Calculated properties

[HSE06] rock-salt NbC in Fm-3m, La substituting for Nb, 1 in 27 (remark: doubtful): substitution energy E_sub = 4.10 eV